DFT results

According to DFT-r2SCAN, LiZr6TiB16 (space group P6/mmm) has a crystallographic density Dx of 5.38 g/cm³, an energy relative to the most stable decomposition products of 51 meV per atom, a cohesive energy (E_coh) of 6.73 eV per atom and a total density of states (TDOS) at EF of 0.13 per eV per atom. At the r2SCAN+rVV10 level, triclinic LaTiVO6 (space group #2) shows a crystallographic density Dx of 4.43 g/cm³, an energy relative to the most stable decomposition products of 34 meV per atom and a cohesive energy (E_coh) of 6.77 eV per atom. At the DFT-r2SCAN level, rhombohedral Y4Zn3In (space group #166) shows a crystallographic density Dx of 5.84 g/cm³, an energy relative to the most stable decomposition products of 17 meV per atom, a cohesive energy (E_coh) of 3.36 eV per atom and a total density of states (TDOS) at EF of 0.86 per eV per atom. According to r2SCAN+rVV10, trigonal In2CrTe4 (space group #164) has a crystallographic density Dx of 5.70 g/cm³, an energy relative to the most stable decomposition products of 38 meV per atom, a cohesive energy (E_coh) of 3.12 eV per atom and a total density of states (TDOS) at EF of 0.30 per eV per atom. According to r2SCAN+rVV10, GeSi2Te5 (space group C2/m) has a crystallographic density Dx of 4.95 g/cm³, an energy relative to the most stable decomposition products of 137 meV per atom, a cohesive energy (E_coh) of 3.22 eV per atom and a total density of states (TDOS) at EF of 0.11 per eV per atom. According to DFT-r2SCAN, rhombohedral Mn4GaGe3 (space group #146) has a crystallographic density Dx of 7.28 g/cm³, a cohesive energy (E_coh) of 3.51 eV per atom and a total density of states (TDOS) at EF of 0.559 per eV per atom. At the r2SCAN+rVV10 level, trigonal HfTiSbSe6 (space group #149) shows a crystallographic density Dx of 6.14 g/cm³, an energy relative to the most stable decomposition products of 152 meV per atom, a cohesive energy (E_coh) of 4.28 eV per atom and a total density of states (TDOS) at EF of 0.43 per eV per atom. According to DFT-r2SCAN, hexagonal CaMn3Si2 (space group #191) has a crystallographic density Dx of 4.41 g/cm³, an energy relative to the most stable decomposition products of 99 meV per atom, a cohesive energy (E_coh) of 3.85 eV per atom and a total density of states (TDOS) at EF of 0.49 per eV per atom. According to DFT-r2SCAN, tetragonal CoBe2H5 (space group #79) has a crystallographic density Dx of 2.95 g/cm³, an energy relative to the most stable decomposition products of 213 meV per atom and a cohesive energy (E_coh) of 2.87 eV per atom. At the DFT-r2SCAN level, hexagonal Nb3N (space group #182) shows a crystallographic density Dx of 8.10 g/cm³, a cohesive energy (E_coh) of 6.75 eV per atom and a total density of states (TDOS) at EF of 0.715 per eV per atom. According to DFT-r2SCAN, orthorhombic ScAgC (space group #40) has a crystallographic density Dx of 6.24 g/cm³, an energy relative to the most stable decomposition products of 32 meV per atom, a cohesive energy (E_coh) of 5.21 eV per atom and a total density of states (TDOS) at EF of 0.31 per eV per atom. According to r2SCAN+rVV10, CrPoAt (space group P21/m) has a crystallographic density Dx of 8.08 g/cm³ and an energy relative to the most stable decomposition products of -13 meV per atom.